{"formula": "LiTaPtHg", "sg": "F-43m", "case": "on the lattice of LiTaPtZn", "xc": "mTASK", "theoretical smallest direct gap [eV]": 1.640}
{"formula": "VPd2Au", "sg": "P4/mmm", "case": "-1.5% uniaxial strain along [100]", "xc": "DFT (LDA)", "density of states within about 0.2 eV of the Fermi level [states/eV per atom]": 0.864, "mean Fermi velocity [10⁵ m/s]": 4.246}
{"formula": "AlB2N3", "sg": "P-4m2", "xc": "PET-OMat-S (machine-learned potential)", "volume [Å³/atom]": 7.4}
{"formula": "Ta2GaC MAX phase", "case": "+2.4% biaxial strain in the (0001) plane", "xc": "SevenNet-l3i5 (machine-learned potential)", "energy relative to the unstrained cell [meV/atom]": 10.77, "mean in-plane stress, positive in tension [GPa]": 4.791}
{"formula": "Cd3Zn3S2Se4", "sg": "P3m1", "xc": "DFT-PBEsol", "theoretical smallest direct gap [eV]": 0.677}
{"formula": "SrMgAuSiGe", "sg": "C222_1", "xc": "PET-OMat-S (machine-learned potential)", "transverse speed of sound in a polycrystal [km/s]": 2.492, "elastic Debye temperature [K]": 295.9}
{"formula": "Y6BiO12", "sg": "R-3", "case": "-0.8% uniaxial strain along [0001]", "xc": "MACE-MPA-0 (machine-learned potential)", "lowest optical phonon at the zone centre (negative if imaginary) [cm⁻¹]": 107.8}
{"formula": "Hf2Ti3Mn", "sg": "R-3m", "xc": "SCAN", "density of states within about 0.2 eV of the Fermi level [states/eV per atom]": 1.139}
{"formula": "Ba2SnNbO6", "sg": "Fm-3m", "case": "on the lattice of Ba2SnBiO6", "xc": "DFT-r2SCAN", "theoretical band gap [eV]": 0.00}
{"formula": "TaWMoN3", "sg": "R3", "xc": "GAM", "volume [Å³/atom]": 10.5}
{"formula": "NbPtGa", "sg": "F-43m", "xc": "DFT-PBEsol", "lowest optical phonon at the zone centre (negative if imaginary) [cm⁻¹]": 190.2, "mean lattice thermal conductivity at 300 K [W/(m K)]": 26.08, "mean lattice thermal conductivity at 300 K with a single isotope of each element [W/(m K)]": 26.59}
{"formula": "Ti3MoGa2", "sg": "P2/m", "xc": "BEEF-vdW", "theoretical band gap [eV]": 0.00}
{"formula": "Na2GaF5", "sg": "P4/mmm", "xc": "r2SCAN+SOC", "theoretical band gap [eV]": 6.10}
{"formula": "MgTiIrAl", "sg": "F-43m", "case": "+2.4% biaxial strain in the (001) plane", "xc": "r2SCAN0", "theoretical smallest direct gap [eV]": 2.625}
{"formula": "Sr2IrZn", "sg": "Amm2", "xc": "DFT-HSE06", "density of states within about 0.2 eV of the Fermi level [states/eV per atom]": 0.413, "mean Fermi velocity [10⁵ m/s]": 4.697}
{"formula": "Hf2Nb2Al3", "sg": "P6/mmm", "xc": "SCAN", "density of states within about 0.2 eV of the Fermi level [states/eV per atom]": 0.726}
{"formula": "hcp cadmium", "case": "at 3 GPa", "xc": "DFT-r2SCAN", "density of states within about 0.2 eV of the Fermi level [states/eV per atom]": 0.198, "mean Fermi velocity [10⁵ m/s]": 15.16, "Drude plasma energy (mean over directions) [eV]": 8.138, "Drude plasma energy (in the basal plane) [eV]": 7.897, "Drude plasma energy (along c) [eV]": 8.599, "resistivity times mean free path, ρλ (mean over directions) [10⁻¹⁶ Ω m²]": 12.12}
{"formula": "Ga2BiSb", "sg": "P-4m2", "xc": "DFT-PBEsol", "volume [Å³/atom]": 30.1}
{"formula": "ordered Hf0.5Zr0.5Ta0.5Nb2.5S6", "sg": "P1", "xc": "TM", "electron effective mass [m_e]": 0.47}
{"formula": "A7 antimony", "case": "-0.5% biaxial strain in the (11-20) plane", "experiment": "unstrained Sb (amorphous): band gap 0.1 eV", "xc": "DFT-r2SCAN", "theoretical band gap [eV]": 0.00}
{"formula": "Ti2TaMo3", "sg": "P3m1", "xc": "MACE-MPA-0 (machine-learned potential)", "lowest optical phonon at the zone centre (negative if imaginary) [cm⁻¹]": 140.7}
{"formula": "LiGeP", "sg": "R3m", "xc": "r2SCAN+D3(BJ)", "volume [Å³/atom]": 18.5}
{"formula": "K2Pb2S3", "sg": "C2/m", "xc": "DFT-PBEsol", "bulk modulus [GPa]": 18}
{"formula": "SrAg6F8", "sg": "R-3", "case": "+1.5% uniaxial strain along [1-100]", "xc": "DFT-PBEsol", "lattice constant c [Å]": 9.363, "density [g/cm³]": 6.422, "mean distance to the nearest neighbour [Å]": 2.249, "shortest distance from F to its first shell of neighbours [Å]": 2.226, "longest distance from F to its first shell of neighbours [Å]": 2.824, "mean transverse strain [%]": -0.678}
{"formula": "TiNbNi", "sg": "Fmmm", "xc": "AM05", "remark": "doubtful: it includes the strain energy of another functional's geometry", "formation energy [eV/atom]": -0.25}
{"formula": "ordered Hg0.2Zn0.8Te", "sg": "R3m", "case": "at 1.5 GPa", "xc": "DFT-PBEsol", "lowest optical phonon at the zone centre (negative if imaginary) [cm⁻¹]": 19.22}
{"formula": "Sr3YSi4", "sg": "Cm", "xc": "DFT-r2SCAN", "theoretical band gap [eV]": 0.00}
{"formula": "Ba4O3F", "sg": "Pm-3m", "xc": "SevenNet-0 (machine-learned potential)", "longitudinal speed of sound in a polycrystal [km/s]": 4.042, "transverse speed of sound in a polycrystal [km/s]": 2.158, "elastic Debye temperature [K]": 253.1}
{"formula": "InGaTe", "sg": "P3m1", "case": "-2% uniaxial strain along [0001]", "xc": "HISS+SOC", "volume [Å³/atom]": 28.1}
{"formula": "Ti4V2C3", "sg": "P31m", "xc": "HISS", "density of states within about 0.2 eV of the Fermi level [states/eV per atom]": 0.735}
{"formula": "Ga4Bi3Sb", "sg": "P-43m", "xc": "PET-OMAD-S (machine-learned potential)", "bulk modulus [GPa]": 42}
{"formula": "MgZn4HgO6", "sg": "C2", "xc": "r2SCAN+D3(BJ)-ATM", "volume [Å³/atom]": 10.4}